Simulation summary

Al5P3As2 [Imm2]
functional: PET-MAD-S 1.6+D3(BJ) (machine-learned potential)
lowest optical phonon at the zone centre (negative if imaginary): 88.18 cm⁻¹
mean lattice thermal conductivity at 300 K: 45.50 W/(m K)
mean lattice thermal conductivity at 300 K with a single isotope of each element: 45.50 W/(m K)

LuZnAl [Imma]
functional: HSE
remark: doubtful: the average over energy may be far from the value at the Fermi level itself, and can even change the other way
density of states within about 0.2 eV of the Fermi level: 0.514 states/eV per atom

CrInLi₂O₄ [C2/m]
functional: evGW@r2SCAN
calculated band gap: 4.31 eV

CuGaMgPd [F4̄3m]
functional: HSE
lowest optical phonon at the zone centre (negative if imaginary): 105.5 cm⁻¹

AlMgSr₂ [P4mm]
functional: HSE
remark: without LO-TO splitting
top optical phonon: 208 cm-1

Ta2Pt [P4/nmm]
functional: PET-OMat-S (machine-learned potential)
volume: 17.4 Å³/atom

GeSiSn₂ [Fmm2], -1.5% biaxial strain in the (100) plane
functional: GFN1-xTB (tight binding)
remark: doubtful: it relaxed to a cell whose proportions differ from the given one's by over 8%
energy relative to the unstrained cell: 1.490 meV/atom
mean in-plane stress, positive in tension: -0.442 GPa

Au₂GaSr [R3̄m]
functional: r²SCAN
volume: 23.7 Å³/atom

NbO₆Pb₂Y [C2/m]
functional: r²SCAN
remark: without LO-TO splitting
top optical phonon: 770 cm-1

Hg₂MgSTe₃Zn [Cm]
functional: HSE
highest zone-centre vibration of the computed cell: 315.7 cm⁻¹
energy of mixing from MgHg2ZnS4 and MgHg2ZnTe4 in the I-42m structure: 18.92 meV/atom

As₂PdRb₂ [Cmcm]
functional: r²SCAN
density: 4.584 g/cm³
mean distance to the nearest neighbour: 2.860 Å
lattice constant a: 6.777 Å
lattice constant b: 14.77 Å
lattice constant c: 6.185 Å
mean distance from As to its 3 nearest neighbours: 2.477 Å

Mg₃Pd₆TiZr₂ [Immm]
functional: EAM (force field)
transverse speed of sound in a polycrystal: 2.135 km/s
elastic Debye temperature: 274.6 K